Calculated properties

At the r²SCAN level, Zn at the Σ3 (111)[1-10] symmetric tilt grain boundary (coherent twin) in fcc Rh (1.33 solute atoms per nm²) (remark: this method missed its lab check) shows a ΔE_seg of the lowest-energy segregation site vs. the most stable bulk Rh site (negative = favourable) of -0.10 eV.